Within r2SCAN on HSE06 geometries, a pair made of Ta on the Hf site and N in an interstitial position in monoclinic hafnia (P2_1/c, monoclinic) (charge +1, spin 1/2, about C1 symmetry, nucleus: O with 3 Hf at 2.05 to 2.08 Å, 3.16 Å from the atom with the most spin) (remark: this charge is never the stable one) is found to have a ¹⁷O quadrupole coupling constant of -1.06 MHz and an integrated spin magnetization in the atom's Voronoi volume of 0.041 electrons.

A pair made of Hf on the Zr site and N on the O site in monoclinic zirconium dioxide (charge 0, spin 1/2, on the O site with 3 Zr at a mean 2.09 Å, about C1 symmetry, nucleus: O with 3 Zr at 2.05 to 2.15 Å, 2.83 Å from the atom with the most spin) was studied in r2SCAN on HSE06 geometries (remark: this charge is never the stable one; the sign means little, as η is near 1), where its ¹⁷O quadrupole coupling constant equals -0.37 MHz.

Re on the Al site in α-aluminum oxide (charge +1, spin 3/2, about C3 symmetry, nucleus: O with 3 Al at 1.86 to 2.01 Å and 1 Re at 1.98 Å, 1.98 Å from the atom with the most spin, mean of 3 alike) was studied in DD-PBE0 on HSE06 geometries (remark: the sign means little, as η is near 1), where its ¹⁷O quadrupole coupling constant equals 2.81 MHz.